First-principles data

Formula  Space group  System  Method  E(ε) − E(0) [meV/atom]  Applied uniaxial stress (σ > 0 for tension) [GPa]
TiZr2TaSi4  Pmm2  +0.8% uniaxial strain along [010]  PET-OMAD-S (machine-learned potential)  0.473  1.208